DFT results

GeSiO$_{4}$ (P-42$_{1}$m), +1.2% biaxial strain in the (001) plane
functional: DFT-PBEsol
volume: 8.8 Å³ per atom

NiPdGe$_{2}$ (Pmc2$_{1}$)
functional: DFT-PBEsol
remark: doubtful: it includes the strain energy of another functional's geometry
formation energy: -0.38 eV per atom

In$_{2}$GeSiO$_{7}$ (C2/m), C2/m order with 100% unlike pairs
functional: MACE-MPA-0 (machine-learned potential)
bulk modulus: 127 GPa

TiZrSr$_{2}$O$_{6}$ (Fm-3m)
functional: WC
calculated smallest direct gap: 2.443 eV

HgKI$_{3}$ (Pm-3m)
functional: WC
calculated band gap: 0.00 eV

YLa$_{3}$O$_{6}$ (Pm)
functional: BLYP
calculated smallest direct gap: 3.962 eV

CdMg$_{3}$O$_{4}$ (Pm-3m), +2% biaxial strain in the (110) plane
functional: PET-OMAD-S (machine-learned potential)
energy relative to the unstrained cell: 8.014 meV/atom
mean in-plane stress, positive in tension: 5.921 GPa

TaScO$_{4}$ (C2/c)
functional: MACE-MPA-0 (machine-learned potential)
formation energy: -3.30 eV per atom